When Sc5MgAu6 (Immm) is calculated with r²SCAN+rVV10, the theoretical density is 10.48 g cm⁻³, the energy above the lowest-energy combination of other phases is 5 meV per atom, the cohesive energy (E<sub>coh</sub>) is 4.63 eV per atom and the D(E<sub>F</sub>) is 0.53 per eV per atom.